1. gaseous [CoBr2]2: ωB97M-V//PBE0-D3(BJ) (remark: spin-contaminated; a ground state's spin is unsure) energy of the septet relative to the singlet 2.2 kJ/mol